cyclo[C(C(C)(CH₃))CHCHC(CH₂)CHCH]_ad + O_ad → cyclo[C(C(C)(CH₂))CHCHC(CH₂)CHCH]_ad + OH_ad on the (0001) surface of Ru; rev-vdW-DF2 (remark: this method missed its lab check; the barrier may be too low, as DFT didn't follow the whole path); activation barrier from the separately adsorbed reactants 1.53 eV